Calculated properties

Al2GeS (space group #122) (under 4 GPa pressure) was studied in mBJ, where its onset of strong absorption (10 per μm) equals 2.663 eV, its reflectance at 589 nm equals 29.89 %, its refractive index at 589 nm equals 3.412, its extinction coefficient at 589 nm equals 0.028, its refractive index at 193 nm equals 1.448 and its extinction coefficient at 193 nm equals 2.129.

Within DFT-LDA, ordered Mg0.4Zn0.4Cd0.2Se0.8Te0.2 (space group #8) (R3m ordering, 20% unlike pairs) (remark: doubtful: it includes the strain energy of another functional's geometry) is found to have an energy relative to the Cm order with 47% unlike pairs of 3.902 meV/atom.